Calculated properties

| Crystal | Space group | Case | Method | net magnetization [μB/atom] |
|---|---|---|---|---|
| ZrVS3Se | #6 | ε_[010] = -0.75%, uniaxial | rVV10 | 0.17 |
| Fe3Ir | #123 | biaxially strained by +2.4% in the (001) plane | DFT-PBEsol | 2.19 |
| Hf2Pt2Co2ZnGa | #115 | at 4.5 GPa | DFT-PBEsol | 0.26 |
| NbMnRuGa | #216 | biaxially strained by -4.5% in the (001) plane | TM | 0.23 |